Computed values

Task: estimate the SevenNet-0 (machine-learned potential) result for CsLiMnTe₂ (I4̄m2) (remark: not the ground state).
Answer: ΔEf -0.79 eV atom⁻¹

Q: What does PBEsol give for WGaS₄ (C2/m)?
A: The ΔEf is -0.53 eV atom⁻¹.

Task: estimate the SevenNet-0 (machine-learned potential) result for Cs3TeO4F (P-43m).
Answer: ΔEf -1.71 eV atom⁻¹

Q: What does LDA give for TiTaCr₄ (F4̄3m)?
A: The ΔEf is -0.13 eV atom⁻¹.

Task: estimate the PBEsol result for AgNbSe3 (Cmcm).
Answer: ΔEf -0.57 eV atom⁻¹

Q: What does AM05 give for BaMgAu₂Al₂ (P3̄m1)?
A: The ΔEf is -0.56 eV atom⁻¹.

Q: What does PBEsol give for Ge₂BiSbTe₅ (Cm)?
A: The ΔEf is -0.08 eV atom⁻¹.

Q: What does PBEsol give for YScPdCu (Amm2)?
A: The ΔEf is -0.54 eV atom⁻¹.

Q: What does r²SCAN+SOC give for Sc4Ir2Au (R-3m)?
A: The ΔEf is -0.95 eV atom⁻¹.

Q: What does RPA@PBEsol give for CrFeCoSi (F4̄3m) (remark: doubtful: it includes the strain energy of another functional's geometry)?
A: The ΔEf is -0.20 eV atom⁻¹.

Q: What does MACE-MPA-0+D3(BJ) (machine-learned potential) give for Ba₃ZnN₂O (P4/mmm)?
A: The ΔEf is -1.16 eV atom⁻¹.

Q: What does r2SCAN give for InPbSb₂ (R3̄m)?
A: The ΔEf is -0.02 eV atom⁻¹.